{"compound": "IrAsO4", "space_group": "#109", "method": "BLYP+U", "density of states within about 0.4 eV of the Fermi level [states/eV per atom]": 0.359, "spin polarisation near the Fermi level [%]": -10.17, "largest spin moment on one atom [μB]": 0.163}
{"compound": "In3GaAs2NSb", "space_group": "#8", "method": "DFT-PBEsol", "density of states within about 0.4 eV of the Fermi level [states/eV per atom]": 0.208}
{"compound": "spinel ZnV2O4", "experiment": "ordered moment 0.8 μB (for V)", "method": "PBEsol+SOC", "remark": "not the ground state", "density of states within about 0.4 eV of the Fermi level [states/eV per atom]": 0.652, "largest spin moment on one atom [μB]": 1.749, "largest orbital moment on one atom, in size [μB]": 0.038}
{"compound": "Cs2TaF4", "space_group": "#69", "method": "SCAN+rVV10", "density of states within about 0.4 eV of the Fermi level [states/eV per atom]": 0.742}
{"compound": "Pb3CdSn2Te6", "space_group": "#38", "method": "rev-vdW-DF2", "density of states within about 0.4 eV of the Fermi level [states/eV per atom]": 0.161}
{"compound": "AlB2-type niobium diboride", "space_group": "#191", "method": "DFT (LDA)", "density of states within about 0.4 eV of the Fermi level [states/eV per atom]": 0.345}
{"compound": "AlIn3NPAs2", "space_group": "#38", "method": "DFT-HSE06", "density of states within about 0.4 eV of the Fermi level [states/eV per atom]": 0.084}
{"compound": "MnIr3", "space_group": "#123", "system": "+2.25% biaxial strain in the (110) plane, other dimensions held", "method": "DFT-PBEsol", "remark": "not the ground state", "density of states within about 0.4 eV of the Fermi level [states/eV per atom]": 1.049, "highest zone-centre vibration of the computed cell [cm⁻¹]": 232.2, "largest spin moment on one atom [μB]": 2.631, "energy relative to the unstrained cell [meV/atom]": 30.79, "mean in-plane stress, positive in tension [GPa]": 15.23}
{"compound": "Ta3Rh5", "space_group": "Cmmm", "method": "TM", "density of states within about 0.4 eV of the Fermi level [states/eV per atom]": 0.765}
{"compound": "Fe3GaPb2", "space_group": "#191", "method": "DFT-r2SCAN", "density of states within about 0.4 eV of the Fermi level [states/eV per atom]": 0.490, "highest zone-centre vibration of the computed cell [cm⁻¹]": 236.8, "largest spin moment on one atom [μB]": 2.660}
{"compound": "HgO2 (mercury peroxide)", "space_group": "#205", "system": "at 10 GPa", "method": "WC", "density of states within about 0.4 eV of the Fermi level [states/eV per atom]": 0.259}
{"compound": "Zr2TaRu6Sn3", "space_group": "#65", "method": "DFT-HSE06", "density of states within about 0.4 eV of the Fermi level [states/eV per atom]": 0.348}
{"compound": "In3SnPb2Sb3", "space_group": "#146", "method": "DFT (LDA)", "density of states within about 0.4 eV of the Fermi level [states/eV per atom]": 0.420}
{"compound": "Sc3CoPd2Ag3Zn3", "space_group": "#44", "method": "DFT-HSE06", "density of states within about 0.4 eV of the Fermi level [states/eV per atom]": 0.425, "spin polarisation near the Fermi level [%]": 2.18, "largest spin moment on one atom [μB]": 1.931, "energy of mixing from ScPdAgZn and ScCoAgZn in the F-43m structure [meV/atom]": -1.598}
{"compound": "L12 titanium trialuminide", "method": "DFT-HSE06", "density of states within about 0.4 eV of the Fermi level [states/eV per atom]": 0.434}
{"compound": "Rh2PtCu3", "space_group": "#6", "method": "DFT-r2SCAN", "density of states within about 0.4 eV of the Fermi level [states/eV per atom]": 1.044}